With LDA, we obtain for P-doped layered hexagonal AlN, held flat, with P on 4.17% of anion sites (stress-free, Al48P2N46 cell) (remark: not checked against measurements) a lattice constant a of 3.299 Å and a lattice constant c of 4.201 Å.
With HSE, we obtain for the complex formed by the Al vacancy and Hf substituting for Al in aluminum nitride AlN (charge 0, spin 1, about Cs symmetry, nucleus: Hf with 5 N at 1.95 to 2.60 Å, part of the defect, 4.3 Å from the atom with the most spin) (remark: the isotropic part lacks core polarization) an isotropic ¹⁷⁷Hf hyperfine coupling a of -0.96 MHz and an axial ¹⁷⁷Hf hyperfine coupling b (A∥ = a + 2b) of 0.26 MHz.